DFT results

According to HSE06@PBE, B2 RbI (under biaxial strain of +2% in the (001) plane, other dimensions fixed) has a computed band gap of 4.29 eV. Measurements on unstrained RbI (rocksalt, Fm-3m) find a band gap of 6.0 eV (80 K, direct, Γ15(3/2)-Γ1 interband threshold, optical absorption). According to HSE06@PBE, SnPbCd2Zn4Te8 (space group Pm) (under biaxial strain of +2.4% in the (010) plane, other dimensions fixed) has a computed band gap of 1.41 eV. According to GGA-PBE, YAlO3 (space group R-3c) has a computed band gap of 5.14 eV. According to r²SCAN, Al3B5N8 (space group Imm2) (at 3 GPa) has a computed band gap of 2.24 eV.